Relaxed structures from a DFT study of MoP (P-6m2); WC-type structure, in tension along [0001]

They can include metastable forms, forms that only their symmetry keeps from distorting, and reference structures, such as a clean host or a free molecule. Many lattices were held, and may come from another functional.

The crystal (MoP), relaxed in r2SCAN with its tensile strain held at 1% and its other strains free:
{"group": "P-6m2", "cell": {"a": 3.225, "c": 3.213}, "sites": [["Mo", "1a", 0, 0, 0], ["P", "1d", "1/3", "2/3", 0.5]]}

The crystal (MoP), relaxed in r2SCAN with its tensile strain held at 2.5% and its other strains free:
{"group": "P-6m2", "cell": {"a": 3.211, "c": 3.261}, "sites": [["Mo", "1a", 0, 0, 0], ["P", "1d", "1/3", "2/3", 0.5]]}

The crystal (MoP), relaxed in r2SCAN with its tensile strain held at 5% and its other strains free:
{"group": "P-6m2", "cell": {"a": 3.19, "c": 3.341}, "sites": [["Mo", "1a", 0, 0, 0], ["P", "1d", "1/3", "2/3", 0.5]]}

The crystal (MoP), relaxed in r2SCAN with its tensile strain held at 7.5% and its other strains free:
{"group": "P-6m2", "cell": {"a": 3.167, "c": 3.42}, "sites": [["Mo", "1a", 0, 0, 0], ["P", "1d", "1/3", "2/3", 0.5]]}

The crystal (MoP), relaxed in r2SCAN with its tensile strain held at 10% and its other strains free:
{"group": "P-6m2", "cell": {"a": 3.139, "c": 3.5}, "sites": [["Mo", "1a", 0, 0, 0], ["P", "1d", "1/3", "2/3", 0.5]]}

The crystal (MoP), relaxed in r2SCAN with its tensile strain held at 12.5% and its other strains free:
{"group": "P-6m2", "cell": {"a": 3.106, "c": 3.579}, "sites": [["Mo", "1a", 0, 0, 0], ["P", "1d", "1/3", "2/3", 0.5]]}

The crystal (MoP), relaxed in r2SCAN with its tensile strain held at 15% and its other strains free:
{"group": "P-6m2", "cell": {"a": 3.075, "c": 3.659}, "sites": [["Mo", "1a", 0, 0, 0], ["P", "1d", "1/3", "2/3", 0.5]]}

The crystal (MoP), relaxed in r2SCAN with its tensile strain held at 17.5% and its other strains free:
{"group": "P-6m2", "cell": {"a": 3.043, "c": 3.738}, "sites": [["Mo", "1a", 0, 0, 0], ["P", "1d", "1/3", "2/3", 0.5]]}

The crystal (MoP), relaxed in r2SCAN with its tensile strain held at 20% and its other strains free:
{"group": "P-6m2", "cell": {"a": 3.016, "c": 3.818}, "sites": [["Mo", "1a", 0, 0, 0], ["P", "1d", "1/3", "2/3", 0.5]]}

The crystal (MoP), relaxed in r2SCAN with its tensile strain held at 22.5% and its other strains free:
{"group": "P-6m2", "cell": {"a": 2.987, "c": 3.898}, "sites": [["Mo", "1a", 0, 0, 0], ["P", "1d", "1/3", "2/3", 0.5]]}

The crystal (MoP), relaxed in r2SCAN with its tensile strain held at 25% and its other strains free:
{"group": "P-6m2", "cell": {"a": 2.959, "c": 3.977}, "sites": [["Mo", "1a", 0, 0, 0], ["P", "1d", "1/3", "2/3", 0.5]]}

The crystal (MoP), relaxed in r2SCAN with its tensile strain held at 27.5% and its other strains free:
{"group": "P-6m2", "cell": {"a": 2.938, "c": 4.057}, "sites": [["Mo", "1a", 0, 0, 0], ["P", "1d", "1/3", "2/3", 0.5]]}

The crystal (MoP), relaxed in r2SCAN with its tensile strain held at 30% and its other strains free:
{"group": "P-6m2", "cell": {"a": 2.916, "c": 4.136}, "sites": [["Mo", "1a", 0, 0, 0], ["P", "1d", "1/3", "2/3", 0.5]]}

The crystal (MoP), relaxed in r2SCAN with its tensile strain held at 32.5% and its other strains free:
{"group": "P-6m2", "cell": {"a": 2.898, "c": 4.216}, "sites": [["Mo", "1a", 0, 0, 0], ["P", "1d", "1/3", "2/3", 0.5]]}

The crystal (MoP), relaxed in r2SCAN with its tensile strain held at 35% and its other strains free:
{"group": "P-6m2", "cell": {"a": 2.882, "c": 4.295}, "sites": [["Mo", "1a", 0, 0, 0], ["P", "1d", "1/3", "2/3", 0.5]]}

The crystal (MoP), relaxed in r2SCAN with its tensile strain held at 40% and its other strains free:
{"group": "P-6m2", "cell": {"a": 2.845, "c": 4.454}, "sites": [["Mo", "1a", 0, 0, 0], ["P", "1d", "1/3", "2/3", 0.5]]}

The crystal (MoP), relaxed in r2SCAN with its tensile strain held at 42.5% and its other strains free:
{"group": "P-6m2", "cell": {"a": 2.828, "c": 4.534}, "sites": [["Mo", "1a", 0, 0, 0], ["P", "1d", "1/3", "2/3", 0.5]]}

The crystal (MoP), relaxed in r2SCAN with its tensile strain held at 37.5% and its other strains free:
{"group": "P-6m2", "cell": {"a": 2.863, "c": 4.375}, "sites": [["Mo", "1a", 0, 0, 0], ["P", "1d", "1/3", "2/3", 0.5]]}

The crystal (MoP), relaxed in PBEsol with its tensile strain held at 1% and its other strains free:
{"group": "P-6m2", "cell": {"a": 3.197, "c": 3.207}, "sites": [["Mo", "1a", 0, 0, 0], ["P", "1d", "1/3", "2/3", 0.5]]}

The crystal (MoP), relaxed in PBEsol with its tensile strain held at 2.5% and its other strains free:
{"group": "P-6m2", "cell": {"a": 3.182, "c": 3.254}, "sites": [["Mo", "1a", 0, 0, 0], ["P", "1d", "1/3", "2/3", 0.5]]}

The crystal (MoP), relaxed in PBEsol with its tensile strain held at 5% and its other strains free:
{"group": "P-6m2", "cell": {"a": 3.157, "c": 3.334}, "sites": [["Mo", "1a", 0, 0, 0], ["P", "1d", "1/3", "2/3", 0.5]]}

The crystal (MoP), relaxed in PBEsol with its tensile strain held at 7.5% and its other strains free:
{"group": "P-6m2", "cell": {"a": 3.13, "c": 3.413}, "sites": [["Mo", "1a", 0, 0, 0], ["P", "1d", "1/3", "2/3", 0.5]]}

The crystal (MoP), relaxed in PBEsol with its tensile strain held at 10% and its other strains free:
{"group": "P-6m2", "cell": {"a": 3.095, "c": 3.492}, "sites": [["Mo", "1a", 0, 0, 0], ["P", "1d", "1/3", "2/3", 0.5]]}

The crystal (MoP), relaxed in PBEsol with its tensile strain held at 12.5% and its other strains free:
{"group": "P-6m2", "cell": {"a": 3.062, "c": 3.572}, "sites": [["Mo", "1a", 0, 0, 0], ["P", "1d", "1/3", "2/3", 0.5]]}

The crystal (MoP), relaxed in PBEsol with its tensile strain held at 15% and its other strains free:
{"group": "P-6m2", "cell": {"a": 3.03, "c": 3.651}, "sites": [["Mo", "1a", 0, 0, 0], ["P", "1d", "1/3", "2/3", 0.5]]}

The crystal (MoP), relaxed in PBEsol with its tensile strain held at 17.5% and its other strains free:
{"group": "P-6m2", "cell": {"a": 2.999, "c": 3.73}, "sites": [["Mo", "1a", 0, 0, 0], ["P", "1d", "1/3", "2/3", 0.5]]}

The crystal (MoP), relaxed in PBEsol with its tensile strain held at 20% and its other strains free:
{"group": "P-6m2", "cell": {"a": 2.971, "c": 3.81}, "sites": [["Mo", "1a", 0, 0, 0], ["P", "1d", "1/3", "2/3", 0.5]]}

The crystal (MoP), relaxed in PBEsol with its tensile strain held at 22.5% and its other strains free:
{"group": "P-6m2", "cell": {"a": 2.943, "c": 3.889}, "sites": [["Mo", "1a", 0, 0, 0], ["P", "1d", "1/3", "2/3", 0.5]]}

The crystal (MoP), relaxed in PBEsol with its tensile strain held at 25% and its other strains free:
{"group": "P-6m2", "cell": {"a": 2.922, "c": 3.968}, "sites": [["Mo", "1a", 0, 0, 0], ["P", "1d", "1/3", "2/3", 0.5]]}

The crystal (MoP), relaxed in PBEsol with its tensile strain held at 27.5% and its other strains free:
{"group": "P-6m2", "cell": {"a": 2.898, "c": 4.048}, "sites": [["Mo", "1a", 0, 0, 0], ["P", "1d", "1/3", "2/3", 0.5]]}

The crystal (MoP), relaxed in PBEsol with its tensile strain held at 30% and its other strains free:
{"group": "P-6m2", "cell": {"a": 2.878, "c": 4.127}, "sites": [["Mo", "1a", 0, 0, 0], ["P", "1d", "1/3", "2/3", 0.5]]}

The crystal (MoP), relaxed in PBEsol with its tensile strain held at 32.5% and its other strains free:
{"group": "P-6m2", "cell": {"a": 2.862, "c": 4.207}, "sites": [["Mo", "1a", 0, 0, 0], ["P", "1d", "1/3", "2/3", 0.5]]}

The crystal (MoP), relaxed in PBEsol with its tensile strain held at 35% and its other strains free:
{"group": "P-6m2", "cell": {"a": 2.846, "c": 4.286}, "sites": [["Mo", "1a", 0, 0, 0], ["P", "1d", "1/3", "2/3", 0.5]]}

The crystal (MoP), relaxed in PBEsol with its tensile strain held at 40% and its other strains free:
{"group": "P-6m2", "cell": {"a": 2.812, "c": 4.445}, "sites": [["Mo", "1a", 0, 0, 0], ["P", "1d", "1/3", "2/3", 0.5]]}

The crystal (MoP), relaxed in PBEsol with its tensile strain held at 42.5% and its other strains free:
{"group": "P-6m2", "cell": {"a": 2.791, "c": 4.524}, "sites": [["Mo", "1a", 0, 0, 0], ["P", "1d", "1/3", "2/3", 0.5]]}

The crystal (MoP), relaxed in PBEsol with its tensile strain held at 37.5% and its other strains free:
{"group": "P-6m2", "cell": {"a": 2.829, "c": 4.365}, "sites": [["Mo", "1a", 0, 0, 0], ["P", "1d", "1/3", "2/3", 0.5]]}

The crystal (MoP), relaxed in RPBE with its tensile strain held at 1% and its other strains free:
{"group": "P-6m2", "cell": {"a": 3.246, "c": 3.238}, "sites": [["Mo", "1a", 0, 0, 0], ["P", "1d", "1/3", "2/3", 0.5]]}

The crystal (MoP), relaxed in RPBE with its tensile strain held at 2.5% and its other strains free:
{"group": "P-6m2", "cell": {"a": 3.231, "c": 3.286}, "sites": [["Mo", "1a", 0, 0, 0], ["P", "1d", "1/3", "2/3", 0.5]]}

The crystal (MoP), relaxed in RPBE with its tensile strain held at 5% and its other strains free:
{"group": "P-6m2", "cell": {"a": 3.208, "c": 3.366}, "sites": [["Mo", "1a", 0, 0, 0], ["P", "1d", "1/3", "2/3", 0.5]]}

The crystal (MoP), relaxed in RPBE with its tensile strain held at 7.5% and its other strains free:
{"group": "P-6m2", "cell": {"a": 3.182, "c": 3.446}, "sites": [["Mo", "1a", 0, 0, 0], ["P", "1d", "1/3", "2/3", 0.5]]}

The crystal (MoP), relaxed in RPBE with its tensile strain held at 10% and its other strains free:
{"group": "P-6m2", "cell": {"a": 3.15, "c": 3.527}, "sites": [["Mo", "1a", 0, 0, 0], ["P", "1d", "1/3", "2/3", 0.5]]}

The crystal (MoP), relaxed in RPBE with its tensile strain held at 12.5% and its other strains free:
{"group": "P-6m2", "cell": {"a": 3.117, "c": 3.607}, "sites": [["Mo", "1a", 0, 0, 0], ["P", "1d", "1/3", "2/3", 0.5]]}

The crystal (MoP), relaxed in RPBE with its tensile strain held at 15% and its other strains free:
{"group": "P-6m2", "cell": {"a": 3.085, "c": 3.687}, "sites": [["Mo", "1a", 0, 0, 0], ["P", "1d", "1/3", "2/3", 0.5]]}

The crystal (MoP), relaxed in RPBE with its tensile strain held at 17.5% and its other strains free:
{"group": "P-6m2", "cell": {"a": 3.054, "c": 3.767}, "sites": [["Mo", "1a", 0, 0, 0], ["P", "1d", "1/3", "2/3", 0.5]]}

The crystal (MoP), relaxed in RPBE with its tensile strain held at 20% and its other strains free:
{"group": "P-6m2", "cell": {"a": 3.028, "c": 3.847}, "sites": [["Mo", "1a", 0, 0, 0], ["P", "1d", "1/3", "2/3", 0.5]]}

The crystal (MoP), relaxed in RPBE with its tensile strain held at 22.5% and its other strains free:
{"group": "P-6m2", "cell": {"a": 2.998, "c": 3.927}, "sites": [["Mo", "1a", 0, 0, 0], ["P", "1d", "1/3", "2/3", 0.5]]}

The crystal (MoP), relaxed in RPBE with its tensile strain held at 25% and its other strains free:
{"group": "P-6m2", "cell": {"a": 2.976, "c": 4.008}, "sites": [["Mo", "1a", 0, 0, 0], ["P", "1d", "1/3", "2/3", 0.5]]}

The crystal (MoP), relaxed in RPBE with its tensile strain held at 27.5% and its other strains free:
{"group": "P-6m2", "cell": {"a": 2.955, "c": 4.088}, "sites": [["Mo", "1a", 0, 0, 0], ["P", "1d", "1/3", "2/3", 0.5]]}

The crystal (MoP), relaxed in RPBE with its tensile strain held at 30% and its other strains free:
{"group": "P-6m2", "cell": {"a": 2.934, "c": 4.168}, "sites": [["Mo", "1a", 0, 0, 0], ["P", "1d", "1/3", "2/3", 0.5]]}

The crystal (MoP), relaxed in RPBE with its tensile strain held at 32.5% and its other strains free:
{"group": "P-6m2", "cell": {"a": 2.919, "c": 4.248}, "sites": [["Mo", "1a", 0, 0, 0], ["P", "1d", "1/3", "2/3", 0.5]]}

The crystal (MoP), relaxed in RPBE with its tensile strain held at 35% and its other strains free:
{"group": "P-6m2", "cell": {"a": 2.901, "c": 4.328}, "sites": [["Mo", "1a", 0, 0, 0], ["P", "1d", "1/3", "2/3", 0.5]]}

The crystal (MoP), relaxed in RPBE with its tensile strain held at 40% and its other strains free:
{"group": "P-6m2", "cell": {"a": 2.867, "c": 4.488}, "sites": [["Mo", "1a", 0, 0, 0], ["P", "1d", "1/3", "2/3", 0.5]]}

The crystal (MoP), relaxed in RPBE with its tensile strain held at 42.5% and its other strains free:
{"group": "P-6m2", "cell": {"a": 2.845, "c": 4.569}, "sites": [["Mo", "1a", 0, 0, 0], ["P", "1d", "1/3", "2/3", 0.5]]}

The crystal (MoP), relaxed in RPBE with its tensile strain held at 37.5% and its other strains free:
{"group": "P-6m2", "cell": {"a": 2.884, "c": 4.408}, "sites": [["Mo", "1a", 0, 0, 0], ["P", "1d", "1/3", "2/3", 0.5]]}
